Calculated properties

Q: What does DFT-HSE06 give for the F–F complex (F_{O}–F_{O}) in rutile TiO2 (charge +1, spin 1/2, about C1 symmetry, nucleus: Ti with 6 O at 1.86 to 2.03 Å, 2.87 Å from the atom with the most spin) (remark: hardly checked against measurements for such a metal; this charge is never the stable one; much of the isotropic part may be the PAW potential's error; the orbital term is left out, and may be large)?
A: The isotropic hyperfine parameter a for ⁴⁷Ti is 1.50 MHz.